Calculated properties

PdLuAs (P31m, no. 157), substitutional Ni impurity at the Pd site, site fraction 1/9 by r2SCAN+rVV10 => substitution energy 0.71 eV
Cu4IrTa (F-43m, no. 216), substitutional Ag impurity at the Cu site, site fraction 1/16 by DFT-PBEsol => substitution energy 1.26 eV
MoB (C2/c, no. 15), substitutional Mg impurity at the Mo site, site fraction 1/14 by r2SCAN+SOC => substitution energy 1.02 eV
CdMgCs2P2 (P-4m2, no. 115), substitutional Sb impurity at the Cd site, site fraction 1/8 by DFT-HSE06 => substitution energy 2.41 eV
PtScGe (Pnma, no. 62), substitutional Zn impurity at the Pt site, site fraction 1/8 by PET-OMat-S (machine-learned potential) => substitution energy 1.57 eV
Pb3Zr2TiO9 (Amm2), Ta substituting for Zr, 1 in 4 by PET-OMAD-S+D3(BJ) (machine-learned potential) => substitution energy 1.26 eV
ZrHfGe2As2 (P4mm, no. 99), substitutional Sb impurity at the As site (5-fold site), site fraction 1/8 by DFT-r2SCAN => substitution energy 0.79 eV
Pd4Zr3 (R-3, no. 148), substitutional In impurity at the Pd site (site 2 of 3), site fraction 1/16 by r2SCAN+rVV10 => substitution energy 0.82 eV